Simulation summary

K2CuHCl6 [P21/c]
functional: hybrid DFT (HSE06)
computed min. direct gap: 2.00 eV
computed Eg^SOC: 1.96 eV

Sc3RhInGa2Ge2 [No. 38]
functional: DFT (r2SCAN)
reflectance at 450 nm: 54 %
reflectance at 550 nm: 48 %
reflectance at 633 nm: 49 %
reflectance at 650 nm: 49 %